Simulation summary

In<sub>2</sub>Al<sub>3</sub>As<sub>4</sub>Sb in Cm, neutral Al-on-As antisite (Al<sub>As</sub>) (site 3 of 4), 30-site supercell; PBE+D4 (remark: doubtful); cell spin magnetic moment 0.220 Bohr magnetons; largest local spin magnetic moment μ<sub>spin</sub> 0.068 Bohr magnetons
bcc indium metal; LDA (remark: doubtful); DOS within ~0.4 eV of E<sub>F</sub> 0.502 states/eV per atom